orthorhombic Ag2SF [No. 74] by r2SCAN meta-GGA => average partial charge on silver by Bader partitioning 0.68 e, average partial charge on sulfur by Bader partitioning -0.59 e, average partial charge on fluorine by Bader partitioning -0.77 e
monoclinic Ba2Ga3Si2 [No. 12] by r2SCAN meta-GGA => average partial charge on barium by Bader partitioning 1.19 e, average partial charge on gallium by Bader partitioning -0.33 e, average partial charge on silicon by Bader partitioning -0.70 e
hexagonal Cs6K3GaSb4 [No. 194] by r²SCAN+rVV10 => average partial charge on cesium by Bader partitioning 0.66 e, average partial charge on potassium by Bader partitioning 0.72 e, average partial charge on gallium by Bader partitioning 0.10 e, average partial charge on antimony by Bader partitioning -1.55 e
tetragonal SrIr4In2Ge4 [No. 121] by r2SCAN meta-GGA => average partial charge on strontium by Bader partitioning 1.42 e, average partial charge on iridium by Bader partitioning -1.02 e, average partial charge on indium by Bader partitioning 0.67 e, average partial charge on germanium by Bader partitioning 0.33 e
tetragonal Ba2ZnAl4Ge3 [No. 115] by r2SCAN meta-GGA => average partial charge on barium by Bader partitioning 1.20 e, average partial charge on zinc by Bader partitioning -0.85 e, average partial charge on aluminum by Bader partitioning 1.03 e, average partial charge on germanium by Bader partitioning -1.88 e
rhombohedral Li2MgPt2Si2 [No. 166] by r2SCAN meta-GGA => average partial charge on lithium by Bader partitioning 0.86 e, average partial charge on magnesium by Bader partitioning 1.65 e, average partial charge on platinum by Bader partitioning -2.11 e, average partial charge on silicon by Bader partitioning 0.43 e
cubic Cs2PbMnCl6 [No. 225] by r²SCAN+U+rVV10 => average partial charge on cesium by Bader partitioning 0.89 e, average partial charge on lead by Bader partitioning 1.33 e, average partial charge on manganese by Bader partitioning 1.46 e, average partial charge on chlorine by Bader partitioning -0.76 e
monoclinic K3Ba2NpSe6 [No. 12] by r²SCAN+rVV10 => average partial charge on potassium by Bader partitioning 0.80 e, average partial charge on barium by Bader partitioning 1.43 e, average partial charge on neptunium by Bader partitioning 1.92 e, average partial charge on selenium by Bader partitioning -1.20 e